{"compound": "face-centered cubic Au", "method": "DFT (PBE)", "density of states within about 0.2 eV of the Fermi level [states/eV per atom]": 0.292, "mean Fermi velocity [10⁵ m/s]": 13.30}
{"compound": "cubic NaAu", "space_group": "Fd-3m", "system": "constrained to the NaIn lattice", "method": "r2SCAN meta-GGA", "density of states within about 0.2 eV of the Fermi level [states/eV per atom]": 0.341, "mean Fermi velocity [10⁵ m/s]": 6.262, "Drude plasma energy (mean over directions) [eV]": 4.257, "resistivity times mean free path, ρλ (mean over directions) [10⁻¹⁶ Ω m²]": 20.24}
{"compound": "cubic CoCuAl2", "space_group": "Fm-3m", "method": "DFT (PBEsol)", "density of states within about 0.2 eV of the Fermi level [states/eV per atom]": 0.514, "mean Fermi velocity [10⁵ m/s]": 5.559, "shear modulus (Hill average) [GPa]": 70.18, "Young's modulus (Hill average) [GPa]": 183.9, "elastic constant C11 [GPa]": 202.9, "elastic constant C12 [GPa]": 141.1}
{"compound": "tetragonal NbRh", "space_group": "P4/mmm", "method": "DFT-LDA", "density of states within about 0.2 eV of the Fermi level [states/eV per atom]": 0.796, "mean Fermi velocity [10⁵ m/s]": 6.326, "shear modulus (Hill average) [GPa]": 93.40, "Young's modulus (Hill average) [GPa]": 249.9, "elastic constant C11 [GPa]": 416.3, "elastic constant C12 [GPa]": 140.3}
{"compound": "hcp Pb", "method": "MS2", "density of states within about 0.2 eV of the Fermi level [states/eV per atom]": 0.561, "mean Fermi velocity [10⁵ m/s]": 10.36}
{"compound": "CsCl-type MgPd", "system": "-1% (001) biaxial strain", "method": "DFT (PBEsol)", "density of states within about 0.2 eV of the Fermi level [states/eV per atom]": 0.405, "Drude plasma energy (mean over directions) [eV]": 7.305, "Drude plasma energy (in the basal plane) [eV]": 6.996, "Drude plasma energy (along c) [eV]": 7.886, "resistivity times mean free path, ρλ (mean over directions) [10⁻¹⁶ Ω m²]": 8.490, "resistivity times mean free path, ρλ (in the basal plane) [10⁻¹⁶ Ω m²]": 8.582}
{"compound": "tetragonal Ag2BC2", "space_group": "I4/mmm", "system": "constrained to the Sc2BC2 lattice", "method": "vdW-DF-C09", "density of states within about 0.2 eV of the Fermi level [states/eV per atom]": 0.593}
{"compound": "tetragonal WSiAs", "space_group": "P4/nmm", "method": "DFT (PBEsol)", "density of states within about 0.2 eV of the Fermi level [states/eV per atom]": 0.503, "shear modulus (Hill average) [GPa]": 85.17, "Young's modulus (Hill average) [GPa]": 221.5, "elastic constant C11 [GPa]": 241.5, "elastic constant C12 [GPa]": 163.3, "elastic constant C13 [GPa]": 137.1}